r2SCAN+rVV10 predicts that vacancy-compensated Mg-doped ZrO₂ in the antipolar Pbca structure, 3.12% Mg on cation sites, 1.56% V_O on O sites (epitaxially strained to the (001) plane of the polar phase at 0% biaxial strain, in its own lowest-energy orientation, single Zr₃₁MgO₆₃ SQS) has an effective coordination number of Mg of 5.9, a mean Mg bond length of 2.127 Å, an effective coordination number of Zr of 6.8, a mean Zr bond length of 2.144 Å, an effective coordination number of O of 3.4 and a mean O bond length of 2.142 Å.